1. one Si atom on free-standing monolayer h-BN with a single B vacancy: transition-state theory on RPBE-D3(0) on r2SCAN+rVV10 geometries (remark: not checked against measurements; only between two bound sites, not for getting free; leaving the opening costs more; rough, by a factor of ten or more; no tunnelling) log10 of the hopping rate in 1/s over the barrier through the sheet, from the landing position at 25 °C -26.7, log10 of the hopping rate in 1/s over the barrier through the sheet, from the landing position at 400 °C -4.6